Simulation summary

formula & symmetry & case & theory & remark & result \\
\hline
YRu3GaBi & P-6m2 & - & PBEsol & doubtful & near-EF spin polarization -11.99 % \\
Ti2AlGaO6 & R3 & +1.5% equibiaxial strain in (0001) & PBEsol & - & mean atomic volume 10 A^3/atom \\